Calculated properties

formula & symmetry & system & theory & magnetization M [μB per atom] \\
\hline
Ge2V2O5 & P-3m1 & - & vdW-DF & 0.27 \\
RuNi$_2$Si & #225 & on the lattice of RuNi2Ge & PBEsol & 0.00 \\